We ran r2SCAN on LaMg6In6 [Immm] and found that its average Bader charge of La is 1.35 e, its average Bader charge of Mg is 1.41 e and its average Bader charge of In is -1.63 e.